{"formula": "rhombohedral Al4AsGa3P6", "sg": "R3m", "xc": "r2SCAN", "reciprocal of the direction-averaged inverse hole effective mass [m₀]": 0.297}